## YAu5 (space group F-43m, No. 216)
PBEsol results
ν_H: 0.382
polycrystalline P-wave velocity: 3.519 km s⁻¹
v_t (polycrystal): 1.540 km s⁻¹
elastic-constant Debye temperature T_D: 194.3 K

## ordered Mg0.8Hg0.2S (space group R3m, No. 160)
PBEsol results
calculated E_g (direct): 1.266 eV